Crystal  Symmetry  Case  Method  Residual (zero-temperature) resistivity [μΩ·cm]  ρ_res/c (c = defect concentration) [μΩ cm per % of sites]
ruthenium aluminide (RuAl)  #221  Ta randomly substituted for Al, 11.8 per 100 lattice sites, or 24% of the Al sites, atoms at rest, averaged over directions  PBEsol + Kubo-Greenwood  58.5  5.0
tantalum (Ta)  #229  Br randomly substituted for Ta, 6.0 per 100 lattice sites, atoms at rest, averaged over directions  LDA + Kubo-Greenwood on PBEsol geometries  42.6  7.1